Simulation summary

1. atomic O adsorbed on Ru(0001), with a quarter layer of O in hcp hollows (2×2), coverage of 0.99 nm⁻²: rev-vdW-DF2 (remark: a bond of the surface opens) min. d(O–Ru), adsorbate O to surface Ru 1.98 Å